Simulation summary

crystal & symmetry & functional & remark & result \\
\hline
PuBi2 & Cmcm & r²SCAN+rVV10 & - & ΔE vs. competing phases -71 meV per atom; cohesion energy 3.49 eV/atom; DOS at the Fermi level 0.74 per eV per atom \\
InGaAsP & R3m & r²SCAN+rVV10 & - & ΔE vs. competing phases 43 meV per atom; cohesion energy 3.47 eV/atom \\
SbTeSe4 & P2/m & r²SCAN+rVV10 & with spin-orbit coupling & ΔE vs. competing phases 45 meV per atom \\
Pt$_{3}$Bi$_{2}$S$_{2}$ & I2$_{1}$3 & r²SCAN+rVV10 & with spin-orbit coupling & ΔE vs. competing phases 69 meV per atom \\
ZnIn2SnO6 & R3 & r²SCAN+rVV10 & - & ΔE vs. competing phases 34 meV per atom \\
BiO$_{2}$ (bismuth dioxide) & C2/c & HSE06 & with spin-orbit coupling & ΔE vs. competing phases 51 meV per atom \\
Ti8C3N4 & C2/m & r2SCAN & - & ΔE vs. competing phases 14 meV per atom; cohesion energy 6.81 eV/atom; DOS at the Fermi level 0.27 per eV per atom \\
Sc$_{2}$BiSe & P6$_{3}$/mmc & r2SCAN & - & ΔE vs. competing phases 28 meV per atom; DOS at the Fermi level 0.64 per eV per atom \\
Hf$_{5}$Bi$_{4}$ & P6$_{3}$/mcm & r²SCAN+rVV10 & with spin-orbit coupling & ΔE vs. competing phases 139 meV per atom \\
CaBi$_{4}$O$_{9}$ & Cmc2$_{1}$ & HSE06 & with spin-orbit coupling & ΔE vs. competing phases 39 meV per atom \\
NaSr$_{2}$Au$_{4}$ & R$\bar{3}$m & r2SCAN & with spin-orbit coupling & ΔE vs. competing phases 42 meV per atom \\
Aurivillius-phase barium bismuth tantalate & I4/mmm & HSE06 & with spin-orbit coupling & ΔE vs. competing phases 47 meV per atom \\